Calculated properties

Task: estimate the r2SCAN+rVV10 result for Ag3I2Br in Pmmm.
Answer: formation energy per atom -0.31 eV per atom

Q: What does PBEsol+DMFT at 600 K, paramagnetic give for triclinic VIBr2 in P-1, triclinic (double counting: following, kelvin: 600)?
A: The largest long-lived local moment along one axis in paramagnetic DMFT is 2.1 Bohr magnetons and the maximum root-mean-square z component of the instantaneous local moment in DMFT is 2.38 Bohr magnetons.

Task: estimate the r2SCAN meta-GGA result for rhombohedral CoFe2V3O8 in R-3m, rhombohedral.
Answer: magnetic moment 0.29 Bohr magnetons per atom

Q: What does r2SCAN meta-GGA give for tetragonal YCr2Si2 in I4/mmm, tetragonal?
A: The formation energy per atom is -0.57 eV per atom.